First-principles data

Calculations on the recoil ejection of Ti(OH) from the surface of hydroxylated anatase TiO2(001), with 4.7 terminal OH per nm² (outward momentum normal to the surface imparted to the entire Ti(OH) moiety, attached via 4 Ti–O bonds with its Ti lying 2.25 Å beneath the topmost atom, 1.28 nm² simulation cell, 0 K) with r2SCAN+rVV10 on r2SCAN geometries (remark: not checked against measurements) yield a ΔE for removal of neutral Ti(OH) to infinity (all atoms frozen) of 17.50 eV.
With HSE06 on r2SCAN geometries, we obtain for the recoil ejection of GeO from the surface of O/Ge(100) at a coverage of 18.8 nm⁻² (substrate initially bare with p(2×2) buckled dimers) (GeO with its shared ligands kicked outward normal to the surface, its Ge bonded to 3 surface O atoms and its O atoms making 1 bonds to surface Ge, Ge 1.11 Å under the uppermost atom, 1.28 nm², 0 K) (remark: the same calculation in r2SCAN missed its lab check on differences between elements' cohesive energies) a ΔE for removal of neutral GeO to infinity (all atoms frozen) of 11.44 eV.